Computed values

Ni1 Si1 in Pnma, No. 62, boron interstitial migration by RPBE on rescaled r²SCAN geometries (remark: not checked against measurements; the barrier for three-dimensional diffusion is at rougher settings; one hop wasn't confirmed by a DFT saddle, so a barrier may be higher) → migration barrier for 3D diffusion without ZPE correction 0.98 eV, ZPE-corrected 3D migration barrier (ZPE from r2SCAN) 0.97 eV
VSi2 in P6222, O migration by the interstitial mechanism by r²SCAN+rVV10 on rescaled r²SCAN geometries (remark: not checked against measurements; a lower path may have been missed) → migration barrier for 3D diffusion without ZPE correction 0.76 eV, ZPE-corrected 3D migration barrier (ZPE from r2SCAN) 0.73 eV
CoSi in P213, H migration by the interstitial mechanism by PBEsol on rescaled r²SCAN geometries (remark: not checked against measurements; one hop wasn't confirmed by a DFT saddle, so a barrier may be higher) → migration barrier for 3D diffusion without ZPE correction 0.99 eV, ZPE-corrected 3D migration barrier (ZPE from r2SCAN) 0.99 eV
N1 W1 in Pm-3m, No. 221, oxygen interstitial migration, at the energy minimum O displaces one N atom and sits on its lattice site by RPBE on rescaled r²SCAN geometries (remark: not checked against measurements; the lowest interstitial has a host atom off its site, which may take a high barrier to reach; in the undisturbed crystal it would dissolve less, bind to vacancies much more strongly and perhaps move faster; the barrier for three-dimensional diffusion is at rougher settings; one hop wasn't confirmed by a DFT saddle, so a barrier may be higher; a lower path may have been missed; reaching this path from the most stable site may cost more) → migration barrier for 3D diffusion without ZPE correction 5.33 eV, ZPE-corrected 3D migration barrier (ZPE from r2SCAN) 5.32 eV
Al1 Ni3 in Pm-3m, No. 221, phosphorus interstitial migration, P kicks out Ni and takes its lattice site en route by PBEsol on rescaled r²SCAN geometries (remark: not checked against measurements; run without spin, though r2SCAN would give the crystal moments) → migration barrier for 3D diffusion without ZPE correction 1.86 eV, ZPE-corrected 3D migration barrier (ZPE from r2SCAN) 1.81 eV
ZrC in Fm-3m, O migration by the interstitial mechanism, at rest O takes a site of C and pushes that atom out by RPBE on rescaled r²SCAN geometries (remark: not checked against measurements; reaching this path from the most stable site may cost more) → migration barrier for 3D diffusion without ZPE correction 2.19 eV, ZPE-corrected 3D migration barrier (ZPE from r2SCAN) 2.22 eV
Mo1 P1 in P-6m2, No. 187, nitrogen interstitial migration by PBEsol on rescaled r²SCAN geometries (remark: not checked against measurements) → migration barrier for 3D diffusion without ZPE correction 2.30 eV, ZPE-corrected 3D migration barrier (ZPE from r2SCAN) 2.25 eV
TaN in P-6m2, I migration by the interstitial mechanism, at rest I takes a site of N and pushes that atom out by r2SCAN (remark: not checked against measurements; the small cell strains the interstitial, raising its energy; the small cell strains the saddle, raising its energy; a lower path may have been missed) → migration barrier for 3D diffusion without ZPE correction 7.15 eV, E_m (3D diffusion, with ZPE) 7.14 eV